scalar-relativistic CCSD(T) gives a two-atom system of uncharged K and Kr in free space (lowest electronic state found, spin-unrestricted) (remark: unlike r2SCAN's) a net number of unpaired spins (1.1 Å apart) of 1. rev-vdW-DF2 predicts that Mo(111) with an adlayer of Br atoms (1.2 nm² cell) (remark: the surface itself rearranges; at best metastable in rev-vdW-DF2) has a work function (11.6 per nm²) of 5.75 eV and a mean Bader charge per adsorbate (11.6 per nm²) of -0.41 e. r²SCAN-D4/SMD//B3LYP-D4 with no outer waters gives the aqueous conversion of [Ce(C2H5O7P2)(OH)(H2O)5]⁻ (square antiprismatic, doublet, ligand bound by 2 phosphoryl O, protonated at alcohol O and phosphoryl O) to [Ce(C2H5O7P2)(OH)(H2O)4]⁻ (capped octahedral, doublet, ligand bound by 2 phosphoryl O, protonated at alcohol O and phosphoryl O) (balanced by liquid water; ligand, in any protonation state: 1-hydroxyethane-1,1-diphosphonate) (remark: not checked against measurements; Ce's f orbital was held fixed, which can move it by several kJ/mol) a standard Gibbs energy change at 25 °C of 4.0 kJ/mol. RPBE-D3//r²SCAN+rVV10 predicts that SF6 on unpassivated AlN(10-10) (coverage 1.08 per nm², intact) (remark: not checked against measurements; at best metastable, as a reacted form is lower in r2SCAN+rVV10) has an adsorption energy (negative if bound) of -0.26 eV. scalar-relativistic Hartree-Fock gives an isolated pair of neutral C and Ir atoms (lowest electronic state found, relative to the separate atoms) (remark: not checked against measurements) an interaction energy (0.5 Å apart) of 708.0 eV, an interaction energy (0.6 Å apart) of 394.9 eV and an interaction energy (0.7 Å apart) of 223.8 eV. PBEsol on HSE06 geometries predicts that a cobalt-on-gallium substitution in alpha-gallium mononitride (charge 0, spin 2, about Cs symmetry, nucleus: Ga with 4 N at 1.94 to 1.95 Å, 3.18 Å from the atom with the most spin, mean of 2 alike, the lower in isotropic coupling's size of 2 such) (remark: not a gapped ground state in this method; the isotropic part lacks core polarization) has an isotropic ⁶⁹Ga hyperfine coupling a of 5.20 MHz and an axial ⁶⁹Ga hyperfine coupling b (A∥ = a + 2b) of 1.25 MHz. PBE0-D3(BJ)//ωB97X-D3(BJ) gives the gas-phase dissociative electron attachment e⁻ + InMe(O2CH) → In(O2CH) + CH3⁻ (remark: not checked against measurements) a thermochemical threshold energy at 0 K of 0.81 eV. PBE0-D3(BJ)/SMD//B3LYP-D4 with no outer waters gives the complex formation step NH3 + [Au(H2O)4]³⁺ ⇌ [Au(NH3)(H2O)3]³⁺ + H2O in aqueous medium (remark: the same calculation in ωB97M-V/SMD missed its lab check; the method's mean absolute error on like measurements is 8.8 log units) a log10 of the binding constant at 25 °C of 23.6. HSE06 ΔSCF on r²SCAN geometries predicts that a lead-on-aluminum substitution in sapphire (aluminum(III) oxide) (charge -1, atom: Pb with 6 O at 2.19 to 2.47 Å, part of the defect) (remark: such values missed their lab check, which had only other elements; the frozen core may make Pb's shifts too large) has a core-level Pb 4f binding-energy shift (relative to Pb on Al's site at charge +1) of -2.86 eV. r²SCAN + a Boltzmann size-effect model predicts that tetragonal Zr2Al (I4/mcm) ((101) top surface, current in that plane and perpendicular to [11-1], single crystal with fully diffuse surfaces) (remark: not checked against measurements; its bulk resistivity comes from a calculation that missed its lab check) has a thin-film resistivity at 295 K (5 nm thick) of 65.4 μΩ cm, a thin-film resistivity at 295 K (10 nm thick) of 56.8 μΩ cm and a thin-film resistivity at 295 K (20 nm thick) of 52.8 μΩ cm. DFT-r2SCAN predicts that an O atom (bonded to 4 In; 3.69 Å from the defect) at an O vacancy holding two H (charge +2; as one H on metal and a hydroxyl; the missing O was bonded to 4 In; nearest metals In at 1.9 Å, In at 2.2 Å, In at 2.3 Å, In at 2.5 Å and In at 3.7 Å) in amorphous In2O3 (remark: not checked against measurements; a learned potential made the glass; without the cell's charged background, about 0.2 eV higher per unit of positive charge; with the core hole its sign may differ) has an initial-state O 1s binding-energy shift (relative to its element's mean in the defect-free film) of 0.41 eV and an initial-state O 1s binding-energy shift (relative to the same atom without the defect) of 0.06 eV. DFT-r2SCAN gives an O2 molecule at an interstitial site in amorphous InGaZnO with an In:Ga:Zn ratio of 5:1:6 (at a site beside a void where it rests at charge 0 as a triplet O2 molecule, with O bonded to no metal, and O bonded to no metal, Fermi level at the conduction band minimum, against O2 gas) (remark: a learned potential made the glass; not checked against measurements, and a related check on crystals missed; without dispersion; one site in one model) a formation energy (charge 0) of 0.31 eV and a formation energy (charge -1) of -0.09 eV.